compound & case & functional & remark & ¹⁹F isotropic hfc constant [MHz] & anisotropic hf coupling A$_{aniso}$ of ¹⁹F (A∥ = A$_{iso}$ + 2A_aniso) [MHz] \\
\hline
zircon-type HfSiO$_4$ & defect pair of an yttrium substitutional on hafnium and a fluorine substitutional on oxygen, charge -1, spin 1/2, about Cs symmetry, nucleus: F with 1 Si at 1.95 Å, 1 Hf at 2.34 Å and 1 Y at 2.34 Å, part of the defect, 1.95 Å from the atom with the most spin & PBEsol on HSE06 geometries & this charge is never the stable one; in a test radical the isotropic part was over 25% off the all-electron value & -3.51 & 1.85 \\